We ran PET-OMat-S (machine-learned potential) on LaPd2Sb2 (P4/nmm) and found that its mean atomic volume is 23 Å^3/atom.
When the ordered Cd0.5Zn0.5O (010) surface (Cm) (slab thickness = 5.1 Å) is calculated with HSE06 hybrid DFT, the computed E_gap is 2.4 eV.
We ran MACE-MPA-0 (machine-learned potential) on a substitutional vanadium impurity at the niobium site in niobium hemicarbide (Nb2C) (P-3m1) (1-in-18 replacement) and found that its energy of substitution is 0.3 eV.
When a substitutional tungsten impurity at the titanium site in HfN3TiZr (P3m1) (1-in-4 replacement) is calculated with rev-vdW-DF2 (remark: doubtful: it includes the strain energy of another functional's geometry), the energy of substitution is 3.3 eV.
We ran r2SCAN meta-GGA on Al3GaN10Sc6 (Amm2) and found that its electron effective mass m* is 0.27 m_0.
When the GaIn2Sb3 (100) surface (I-4m2) (slab thickness = 6.9 Å) is calculated with DFT (PBE), the electron affinity (EA) is 4.3 eV.
We ran r2SCAN meta-GGA on Cu2Sb-type diiron arsenide (remark: doubtful: it includes the strain energy of another functional's geometry) and found that its enthalpy of formation is 0.0 eV/atom.
We ran PW91 on PdSeTe (P3m1) and found that its mean density of states in a window of roughly ±0.4 eV centred on EF is 0.425 states/eV per atom.
When magnesium monoxide (MgO) (F-43m) is calculated with PBEsol+U, the Γ-point frequency of the computational cell's topmost phonon branch is 520.5 1/cm.
We ran DFT (PBEsol) on a substitutional bromine impurity at the sulfur site (next to 3 Cd and 1 Hg) in ordered Cd0.5Hg0.5S (P3m1) (25% Br substitution) and found that its lattice parameter along the a axis is 4.299 Å, its lattice parameter c is 6.984 Å, its mean dopant-site bond length (CN = 4) is 2.916 Å and its relative change in volume per atom is 11.15 %.
We ran rev-vdW-DF2 on a substitutional antimony impurity at the tin site in GeSe6Sn2 (P-3m1) (1-in-8 replacement) and found that its energy of substitution is 0.6 eV.
We ran rev-vdW-DF2 on a neutral tantalum-on-molybdenum antisite defect in MoS4Ta (P-6m2) (24-atom host supercell) and found that its mean density of states in a window of roughly ±0.4 eV centred on EF is 0.454 states/eV per atom.
When the half-Heusler MnNiSb (110) surface (slab thickness = 10.4 Å) is calculated with SevenNet-l3i5 (machine-learned potential), the γ_surf is 1.2 J m⁻².
When As3Ca2Rb5 (I4/mmm) is calculated with r2SCAN meta-GGA, the K0 is 21 GPa.
When BiSbSeTe2 (R3m) is calculated with PBE+D4 (remark: doubtful: it includes the strain energy of another functional's geometry), the enthalpy of formation is -0.2 eV/atom.
When a neutral vacancy on the silicon sublattice in zinc silicon nitride (ZnSiN2) (R3m) (28-atom cell, chemical potentials of the pure elements) is calculated with MACE-MPA-0 (machine-learned potential) (remark: doubtful: it includes the strain energy of another functional's geometry), the energy of formation is 5.2 eV.
We ran r2SCAN meta-GGA on a substitutional antimony impurity at the silicon site in LuO7ScSi2 (C2) (1-in-8 replacement) and found that its total magnetic moment per cell is 1 μB and its highest spin magnetic moment among all atomic sites is 0.231 μB.
We ran PET-OMAD-S (machine-learned potential) on a neutral zinc-on-titanium antisite defect in Ga2TiZn (P4/mmm) (32-atom cell, chemical potentials of the pure elements) and found that its energy of formation is 2.5 eV.
When AlCdGaSe4 (I-4) is calculated with DFT-LDA, the enthalpy of formation is -0.7 eV/atom.
We ran DFT (PBEsol) on ordered PbSe0.5Te0.5 (R-3m) and found that its mean atomic volume is 31 Å^3/atom.
Experiment gives C (Fd-3m) a band gap of 5.45 eV (diamond, undoped). When diamond (carbon) is calculated with GW (G₀W₀@PBEsol), the computed E_gap is 5.4 eV.
When the β-trigermanium tetranitride (0001) surface (P63/m) (slab thickness = 4.7 Å) is calculated with PET-OMat-S (machine-learned potential), the γ_surf is 2.0 J m⁻².
When the Al2CoNi (100) surface (P21) (slab thickness = 13.7 Å) is calculated with r2SCAN meta-GGA, the vacuum work function is 4.6 eV.
We ran DFT (PBEsol) on a neutral vacancy on the tantalum sublattice in NbSi6Ta2 (C222) (36-atom host supercell) and found that its average outward breathing displacement of the defect's nearest neighbours is -0.091 Å and its maximum atomic displacement in the host lattice is 0.172 Å.